Calculated properties

Task: estimate the r2SCAN meta-GGA result for the (001) surface plane of monoclinic V10Co (C2/m) (11.1 Å slab).
Answer: mean nearest-neighbour distance 2.414 Å, slab thickness between the outermost nuclei 9.911 Å and minimum atomic pair distance r_min 2.249 Å

Q: What does r2SCAN+SOC give for rhombohedral CaMgAu2 (R-3m)?
A: The D(E) averaged from about 0.2 eV below to about 0.2 eV above EF is 0.447 states/eV per atom and the mean Fermi speed is 7.264 10⁵ m/s.